crystal & space group & case & functional & remark & result \\
\hline
TaZn$_{2}$Al$_{5}$ intermetallic & C2/m & Hf$_{Ta}$ defect, 1 of 4 replaced & vdW-DF-cx & doubtful: it includes the strain energy of another functional's geometry & substitution energy -0.58 eV \\
SrMg6Ga2 & P4/mmm & neutral Mg vacancy (site 3 of 3), 36-atom cell, from the pure elements & PET-OMat-S (machine-learned potential) & - & formation energy 1.04 eV \\
ZrCu$_{4}$Al$_{8}$ intermetallic & Immm & - & HISS & - & density of states within about 0.4 eV of the Fermi level 0.260 states/eV per atom \\
Sr2GeTe4 & Ama2 & neutral Ge vacancy, 28-atom cell & DFT-HSE06 & - & calculated widest gap near the Fermi level 0.835 eV; calculated gap between filled and empty levels 0.835 eV \\